First-principles data

We ran DFT-PBEsol on a neutral Pb-on-Te antisite in Pb3CdSe3Te (space group R3m) (32-atom cell) (remark: doubtful: the moment doesn't fit the electron count, so bands are partly filled on this k-mesh) and found that its net magnetic moment of the simulation cell (spin only) is 1.556 μ_B and its largest atomic spin magnetic moment is 0.250 μ_B.
When a neutral sodium-site vacancy in NaCaCoH6 (space group No. 216) (36-atom supercell) is calculated with r2SCAN+rVV10, the net magnetic moment of the simulation cell (spin only) is 1 μ_B and the largest atomic spin magnetic moment is 0.289 μ_B.